According to r2SCAN, LaY2TaO7 in Cmcm (at 300 K) has a 50% quantile of the κL-weighted phonon frequency distribution for a 100 nm grain size of 82 1/cm and a 90% quantile of the κL-weighted phonon frequency distribution for a 100 nm grain size of 294 1/cm.